Simulation summary

| Formula | Symmetry | Case | Theory | Remark | Result |
|---|---|---|---|---|---|
| HCN* dissociating to CH* + N* on Al/Cu-terminated θ-CuAl2(101) | - | - | rev-vdW-DF2 | this method missed its lab check; the surface itself rearranges | forward activation barrier from the adsorbed reactant 0.94 eV; energy of the activated complex relative to the reactant in the gas phase -0.55 eV |
| amorphous indium-gallium oxide (3:1 In:Ga) | - | metal with a share of the trapped electrons at an O vacancy holding one H (charge -1; with two electrons trapped on metals) | LAK ΔSCF on r²SCAN geometries | not checked against measurements; a learned potential made the glass; without the cell's charged background, about 0.2 eV higher per unit of positive charge; most sites may ionize in a larger cell; some sites aren't minima in HSE06; some sites include a lasting rearrangement of the glass; most sites are probably less stable than at charge +1 | average In 3d binding energy shift of the 3 In atoms coordinated by 3 O, with respect to the In average in the defect-free film -0.40 eV; average In 3d binding energy shift of the 14 In atoms coordinated by 4 O, with respect to the In average in the defect-free film -0.57 eV; average In 3d binding energy shift of the 6 In atoms coordinated by 5 O, with respect to the In average in the defect-free film -0.44 eV |
| 2H-molybdenum disulphide | - | interstitial H, total magnetic moment 0 μB for q = +1 and 1 μB for q = 0 | DD-r²SCAN | one vibration describes it poorly; such values missed their lab check | electron–phonon coupling strength (Huang–Rhys factor) in charge state +1, from the geometry of charge state 0 10; ħω_eff, charge state q = +1, along the +1/0 configuration coordinate 65 meV; ħω_eff, charge state q = 0, along the +1/0 configuration coordinate 63 meV |
| tetragonal zirconium orthosilicate | I41/amd | Re at the Si position | HSE06 | - | d_min(Re–O), q = 0 1.86 Å; off-center displacement of Re (charge state 0) 0.00 Å; d_min(Re–O), q = -1 1.89 Å; off-center displacement of Re (charge state -1) 0.00 Å; d_min(Re–O), q = -3 1.84 Å; off-center displacement of Re (charge state -3) 0.65 Å |
| rutile (titania) | - | Au at the Ti position, m = 1 μB (q = 0) and 0 μB (q = -1), metastable geometry for q = 0 and -1 | HSE06 | one charge is never the lowest (negative U); depends on the cell's size; the host also self-traps holes; a lower state was found; such barriers missed their lab check, and real ones can be far lower | classical activation energy for hole capture at charge -1, from the CC diagram 0.04 eV; nonradiative hole capture barrier in the Marcus approximation, charge state -1 before capture 0.03 eV |
| amorphous InGaZnO4 (cooled at 270 K/ps) | - | Ga atom (with a share of the trapped electrons; neighbours O at 1.86, 1.86 and 1.87 Å; nearest metal Zn at 2.53 Å; 1.71 Å from the defect) at an O vacancy with one H 2.1 Å away (charge -1; as H on metal; the missing O was bonded to 1 Ga and 3 Zn; the metals nearest to the vacant site are Ga at 1.7 Å, Zn at 1.8 Å, Zn at 2.0 Å, Zn at 2.6 Å and Zn at 2.7 Å) | r2SCAN | such values missed their lab check; a learned potential made the glass; it may ionize in a larger cell; metals trap two of the electrons, and in HSE06 such forms are almost never as stable as charge +1; includes a lasting rearrangement of the glass; the sign means little, as η is near 1 | ⁷¹Ga C_Q 6.4 MHz; ηQ 0.98 |
| (111) facet of In2O3 in the bixbyite structure, hydroxylated to 3.4 bridging OH per nm² | - | O atom (in CHO2; bonded to C, and to In of the surface; accepting an H bond from O; one of 2 alike) of reacted HCOOH (split into CHO2 (on In) and H (on O)), coverage 0.56 × 10¹⁴ cm⁻² | r²SCAN ΔSCF on r²SCAN+rVV10 geometries | other products may be lower | O 1s core ionization energy (relative to the vacuum level of the surface with no adsorbate, calibrated using one experimental peak) 536.58 eV; EB(O 1s) − EB(substrate O 1s) 2.71 eV; initial-state component of the O 1s binding energy shift with respect to the substrate line 1.25 eV; core-hole screening contribution to the O 1s BE shift relative to the substrate signal 1.46 eV |
| amorphous indium-gallium oxide (1:5 In:Ga) | - | O atom (neighbours Ga at 1.87 Å (which has 5 O), Ga at 1.94 Å (5 O), In at 2.08 Å (5 O)), pristine, quenched model 6 | HSE06 ΔSCF on r²SCAN geometries | not checked against measurements; a learned potential made the glass | O 1s core-level binding energy shift relative to the O average in the defect-free film -0.54 eV |
| gaseous SeH(CF3) | - | name: hydrido(trifluoromethyl)selenium | binary-encounter-Bethe (BEB) theory on G0W0 levels//ωB97X-D3(BJ) | this method missed its lab check | maximum of the total ionization cross section σ_ion(E) for electron collisions 9.00 Å² |
| cubic tantalum metal | Im-3m | randomly distributed substitutional Ni on Ta sites, 12.0 defects per 100 lattice sites | PBEsol | - | mass per unit volume 16.5 g/cc; ΔV/V0 vs. the defect-free crystal with equal site count (uncertainty ≥ 0.5 percentage points) -4.7 % |
| non-crystalline In–Ga–Zn oxide with [In]:[Ga]:[Zn] = 1:2:1 | - | Ga atom (bonded to 5 O; 3.76 Å from the defect) at an O vacancy (charge 0; the missing O was bonded to 1 In and 2 Ga; nearest metals Ga at 1.4 Å, Ga at 1.5 Å, In at 3.3 Å, In at 3.4 Å and Ga at 3.5 Å) | LAK on r²SCAN geometries | such values missed their lab check; a learned potential made the glass; includes a lasting rearrangement of the glass; the sign means little, as η is near 1 | ⁷¹Ga C_Q -23.1 MHz |
| hydroxylated hexagonal La2O3(0001) (10.0 OH/nm²) | - | surface O atom (bonded to 2 H and La; donating an H bond to O; 0.1 Å above the adsorbate-free surface's top heavy atom) beside intact adsorbed acetylacetone (enol), coverage 0.83 × 10¹⁴ cm⁻² | r²SCAN on r²SCAN+rVV10 geometries | one of several forms of this termination; the surface is metastable, as it has a lower form; at best metastable, as a reacted form is lower; a bond of the surface opens; a little less sure, as it converged slowly | final-state partial charge on O from Bader analysis, including the charge of the core hole -0.85 e |
| monoclinic zirconium dioxide | P21/c | Nb-Sr pair (Nb_{Zr}–Sr_{Zr}), charge -2, spin 1/2, about C1 symmetry, nucleus: Zr with 7 O at 2.06 to 2.27 Å, 3.41 Å from the atom with the most spin | r²SCAN on HSE06 geometries | - | spin density integrated over the atom's Voronoi cell 0.010 electrons |
| interstitial Re in amorphous Ta50C25N25 | - | relaxed from the largest voids, site-averaged | PBEsol on r²SCAN geometries | not checked against measurements; a learned potential made the glass; the glass settled further at some sites | insertion energy relative to bulk Re 0.39 eV |
| Sn(CH3)4 + HCOOH → Sn(HCOO)(CH3)3 + CH4 (gas-phase protonolysis) | - | - | transition-state theory with Eckart tunneling on ωB97M-V//ωB97X-D3(BJ) | this method missed its lab check on rates | common logarithm of the limiting high-pressure reaction probability per collision at 100 °C -18.9; common logarithm of the limiting high-pressure reaction probability per collision at 200 °C -16.0; common logarithm of the limiting high-pressure reaction probability per collision at 300 °C -14.0; common logarithm of the limiting high-pressure reaction probability per collision at 400 °C -12.6 |
| 2H-tungsten disulphide | P63/mmc | C-N pair (C_{S}–N_{S}), 2H polytype, at the measured lattice, charge -1, C3v symmetry, local vibrational mode: the 2nd highest of 4, shared by the defect's C and N | PBEsol | - | harmonic vibrational frequency 670 1/cm |
| 3C-silicon carbide | - | diffusion of the Te_{Si}-V_{Si} complex, path: the lowest for long-range travel, charge 0 | r2SCAN | depends on the cell's size; not checked against measurements | ΔP_min, lowest principal value of the transition-state elastic dipole tensor less the orientational average of the ground-state one (P > 0 for expansion) 3.0 eV; second-largest eigenvalue of the migration dipole tensor P_sad − ⟨Pgs⟩, ground state averaged over its orientations, positive sign for dilation 17.5 eV; largest principal value of the saddle-point elastic dipole tensor relative to the orientationally averaged ground-state dipole tensor (positive for lattice expansion) 29.1 eV |
| SiH2I adsorbed on Ni/Si-terminated NiSi(111) precovered with 1.9 Me-amd per nm² | - | 1.54 nm² cell, Me-amd: N,N'-dimethylacetamidinate | rev-vdW-DF2 | the layer rearranges into a higher form than its reference, and a lower one may exist; the search may have missed a lower arrangement of the layer | shortest Si(adsorbate)–Si(surface) bond length 2.33 Å; length of the Si–H bond in the adsorbed state 1.50 Å; length of the Si–I bond in the adsorbed state 2.54 Å |
| H interstitial in amorphous In-W-O (In:W = 14:1) | - | 156-atom supercell, sample 3 | HSE06 | a learned potential made the glass; not checked against measurements; the RPA puts such levels lower in energy | +1/-1 charge-state transition level measured downward from the CBM (each charge at its preferred site, non-hydride configurations excluded at -1) -1.26 eV |
| O vacancy near the amorphous La2O3/amorphous SiO2 interface | - | 6.1 Å deep in the a-La2O3 layer measured from interface 1, bonded to 4 La | r2SCAN | one site in one model; a lower electronic state wasn't relaxed; includes a wider rearrangement of the stack; not converged with the cell's size; the same calculation in HSE06 missed its lab check | disproportionation energy U_eff for 2 D^q → D^(q+1) + D^(q−1), q = 0 -0.01 eV |
| additional Cl atom in a-Ta50Si20N30 | - | one cell, deepest site, neighbors: Ta (2.46 Å), Ta (2.50 Å), Ta (2.51 Å), Ta (2.57 Å), ZPE excluded | r2SCAN | not checked against measurements; the glass itself settled at a site, which makes this unsure; a learned potential made the glass | solution energy per atom at the most stable site relative to Cl2 gas -0.35 eV |
| unpassivated germanium (100) in the p(2×2) tilted-dimer structure | - | surface Ge atom (bonded to H and 3 Ge; 0.5 Å below the adsorbate-free surface's top heavy atom) beside the adsorbed product of the step H2O → OH* + H* (H2O dissociates at a bond to H), coverage 0.78 × 10¹⁴ cm⁻² | r²SCAN+rVV10 | the product may have lower forms | Ge-H bond distance 1.54 Å; shortest Ge–Ge bond length 2.46 Å; max. Ge-Ge bond distance 2.51 Å |
| ring species CH(SiH)CHCHCHCH adsorbed on HfSi(210) with Si as the outermost layer (b axis shortest, a axis longest) | - | - | rev-vdW-DF2 | - | largest C-C bond length inside the adsorbate 1.49 Å |
| BN | F-43m | B on N's site, charge +1, spin 1/2, about Cs symmetry, nucleus: N with 4 B at 1.52 to 1.58 Å, 2.64 Å from the atom with the most spin, mean of 2 alike | HSE06 | the ground state is unsure | ¹⁴N Fermi contact hyperfine constant 3.89 MHz; ¹⁴N anisotropic hyperfine constant b (A∥ = a + 2b) 2.57 MHz; spin density integrated over the atom's Voronoi cell 0.036 electrons; net s-electron spin within the atom's projector augmented-wave sphere 0.002 electrons; l = 1 component of the spin population in the atom's PAW sphere 0.026 electrons |
| the reaction SiH2Cl2* → SiHCl2* + H* on Si-terminated tetragonal WSi2(112) precovered with 4.0 N(CH3)2 per nm² | - | 1.24 nm² cell | harmonic transition-state theory on RPBE//rev-vdW-DF2 | the barrier may be too high, as the path starts above the reactants' lowest state; the reactant is unbound in this method, so this means little | log10 of the forward rate constant in s⁻¹ at 200 °C -7.7; log10 of the forward rate constant in s⁻¹ at 300 °C -4.4; log10 of the forward rate constant in s⁻¹ at 400 °C -2.1 |
| monoclinic (P21/c) Hf0.5Zr0.5O2 | - | clamped to the polar phase's (011) plane at -3% biaxial strain, in its own lowest orientation, one quasi-random Hf16Zr16O64 cell | r²SCAN+rVV10 | not checked against measurements | energy relative to the polar o-phase (Pca2_1) film -88.6 meV per formula unit |
| SiO2 on Si0.5Ge0.5(001) strained to Si | - | Si dangling bond (backed by two Si and one Ge, a centre of the Pb family) near the interface, 0.9 Å into the Si0.5Ge0.5 from interface 1, total charge 0, reaction: Si• + HF → Si-F + H | r²SCAN+rVV10 | one path at one site in one model; the released atom ends up bonded, not free; an end point may not be fully relaxed; the path dips below its end; not checked against measurements | total-energy change from initial to final state -0.06 eV |
| fluorinated wurtzite ZnO(10-10), with 11.9 F per nm² | - | surface Zn atom (bonded to 3 F and O, and to Cl of the adsorbate; 1.4 Å below the adsorbate-free surface's top heavy atom) beside reacted SiH2Cl2 (split into ClFH2Si (with F from the slab, with no bond to the surface) and Cl (on Zn)), coverage 0.75 per nm² | r²SCAN on r²SCAN+rVV10 geometries | the surface is metastable, as it has a lower form; other products may be lower | ground-state q_Bader(Zn) 1.38 e; final-state partial charge on Zn from Bader analysis, including the charge of the core hole 1.97 e |
| C diffusion along the Cu(111)/β-Si3N4(0001) coincidence interface | - | lattices matched 9:1 by surface cells, in-plane rotation 0°, Si3N4 lattice strained to fit by -0.3% and -0.3% | r2SCAN | this method missed its lab check; an idealized interface | energy barrier for interstitial carbon migration parallel to [-101] 1.76 eV; energy barrier for interstitial carbon migration parallel to [1-21] 1.76 eV |
| reaction Ru(C6H6)(chd)* → Ru(chd)* + C6H6* on Ru(10-15) precovered with 5.9 NH per nm² | - | 1.69 nm² cell, chd: 1,3-cyclohexadiene | rev-vdW-DF2 | this method missed its lab check on clean surfaces' barriers; the layer rearranges into a higher form than its reference, and a lower one may exist; the search may have missed a lower arrangement of the layer | forward activation barrier from the adsorbed reactant 0.50 eV; energy of the activated complex relative to the reactant in the gas phase -1.59 eV |
| W substituting for Ni at the coincidence interface of NiAl(110) with N-terminated wurtzite AlN(000-1) | - | one solute atom per 0.93 nm², matched at 8:11 surface cells, rotated by 12.4°, AlN strained by 3.7% and -2.7% | r2SCAN | this method missed its lab check; an idealized interface, with no sites tried inside the AlN; the conductor would break within itself first | Rice-Wang change in work of separation per solute atom, solute on the NiAl fracture surface (negative if embrittling) -0.49 eV; solute-induced change in the work of separation per unit area, with the solute left on the NiAl fracture surface -0.08 J m⁻² |
| TaN | P-6m2 | Na on Ta's site, rich limits set by the pure elements or spontaneous vacancies, ignoring other compounds | optB86b-vdW on r²SCAN geometries | not checked against measurements; a structure wasn't relaxed in its final electronic state | solution energy of Na under Ta-rich conditions, relative to bulk Na 3.82 eV; solution energy of Na under N-rich conditions, relative to bulk Na 1.15 eV |